Calculated properties

Q: What does r2SCAN+SOC give for hexagonal VMo3N4 [P-6m2]?
A: The cell volume per atom is 9.6 Å3/atom.